DFT results

Task: estimate the r²SCAN result for the Zr-Co-Ni-Sn compound ZrCoNiSn (F-43m).
Answer: lightness in the CIE L*a*b* color space 72, CIE a* 2, b* (CIELAB color) -2 and chroma in the CIE L*a*b* colour space 3

Q: What does r²SCAN give for the barium palladium silicide BaPd2Si4 (I4/mmm)?
A: The lightness in the CIE L*a*b* color space is 82, the CIE a* is -1, the b* (CIELAB color) is 14 and the chroma in the CIE L*a*b* colour space is 14.